Formula; Symmetry; System; Method; Result; expt.
MgSc2S4; Fd-3m; started as Fd-3m; PET-OMat-S (machine-learned potential); formation energy -1.79 eV/atom; -
BaSrZrSnO6; F-43m; -0.8% biaxial strain in the (001) plane; rigid-ion Morse (force field); "energy relative to the unstrained cell 2.093 meV/atom; mean in-plane stress, positive in tension -3.007 GPa"; -
rutile tantalum dioxide; -; (001) in-plane biaxial strain of +0.5%; r²SCAN; "lattice constant a 4.999 Å; lattice constant c 2.841 Å; density 9.961 g/cm³; mean distance to the nearest neighbour 2.009 Å; shortest distance from O to its first shell of neighbours 2.009 Å; longest distance from O to its first shell of neighbours 2.085 Å"; unstrained TaO2 (tetragonal, P42/mnm): a = 4.709, c = 3.065 Å, density 10 g/cm³ (298 K)
CoNi2Pd; I-4m2; -; PET-OMat-S (machine-learned potential); "shear modulus (Hill average) 80.41 GPa; Young's modulus (Hill average) 208.7 GPa; elastic constant C11 235.3 GPa; elastic constant C12 143.2 GPa; elastic constant C13 136.3 GPa; elastic constant C33 244.8 GPa"; -
InGa2Al3N6; P3m1; -; PET-MAD-S 1.6+D3(BJ) (machine-learned potential); volume 11.5 Å³/atom; -
TiVO4; Cmmm; -; r²SCAN; "density of states within about 0.2 eV of the Fermi level 0.446 states/eV per atom; spin polarisation near the Fermi level 100 %; largest spin moment on one atom 1.015 μB"; -
PdAuPb4; I422; -2.4% biaxial strain in the (001) plane; PET-MAD-S 1.6 (machine-learned potential); volume 24.5 Å³/atom; -
BiZnCaF; No. 129; -; r²SCAN; mean electron effective mass 0.18 m_e; -